{"formula": "substitutional H on an O site (H_O) in low-density amorphous InGaZnO4 (5.53 g/cm³)", "case": "mean over sites", "xc": "DD-PBE0", "remark": "a learned potential made the glass; not checked against measurements; leaves out levels buried in the valence band, so may be too shallow; some of its traps are shallow in r2SCAN, and may ionise in a larger cell", "filled Kohn-Sham defect level relative to the conduction band minimum (charge -1) [eV]": -2.02}
{"formula": "O-site vacancy in amorphous quaternary In–Ga–Zn–O, In:Ga:Zn = 1:3:6", "case": "mean over sites", "xc": "DD-PBE0", "remark": "a learned potential made the glass; may be too deep; leaves out levels buried in the valence band, so may be too shallow; some of its traps are shallow in r2SCAN, and may ionise in a larger cell", "filled Kohn-Sham defect level relative to the conduction band minimum (charge 0) [eV]": -2.65}
{"formula": "O vacancy filled by one H in amorphous In-Ga-Zn oxide, In:Ga:Zn atomic ratio 1:1:2", "case": "mean over sites", "xc": "DD-PBE0", "remark": "a learned potential made the glass; not checked against measurements; leaves out levels buried in the valence band, so may be too shallow; some of its traps are shallow in r2SCAN, and may ionise in a larger cell", "filled Kohn-Sham defect level relative to the conduction band minimum (charge -1) [eV]": -1.80}
{"formula": "O vacancy in amorphous Ga–Zn–O with a cation ratio Ga:Zn of 1:2", "case": "mean over 4 sites with 4 Zn around the O site", "xc": "HSE06", "remark": "a learned potential made the glass; probably too shallow; leaves out levels buried in the valence band", "filled Kohn-Sham defect level relative to the conduction band minimum (charge 0) [eV]": -1.62}
{"formula": "an O vacancy holding one H in amorphous In-Ga-Zn oxide (In:Ga:Zn = 5:1:3)", "case": "mean over sites", "xc": "HSE06 (relaxed in HSE06)", "remark": "a learned potential made the glass; not checked against measurements; leaves out levels buried in the valence band, so may be too shallow; some of its traps are shallow in r2SCAN, and may ionise in a larger cell", "filled Kohn-Sham defect level relative to the conduction band minimum (charge -1) [eV]": -0.78}
{"formula": "O vacancy filled by one H in amorphous In-Ga-Zn oxide, In:Ga:Zn atomic ratio 1:3:2", "case": "mean over 5 sites with 2 Ga + 1 Zn around the site", "xc": "HSE06", "remark": "a learned potential made the glass; not checked against measurements; leaves out levels buried in the valence band; some of its traps are shallow in r2SCAN, and may ionise in a larger cell", "filled Kohn-Sham defect level relative to the conduction band minimum (charge -1) [eV]": -1.40}
{"formula": "O vacancy in amorphous In–Zn–O with a cation ratio In:Zn of 1:1", "case": "mean over 3 sites with 4 In around the O site", "xc": "HSE06", "remark": "a learned potential made the glass; probably too shallow; leaves out levels buried in the valence band; some of its traps are shallow in r2SCAN, and may ionise in a larger cell", "filled Kohn-Sham defect level relative to the conduction band minimum (charge 0) [eV]": -0.87}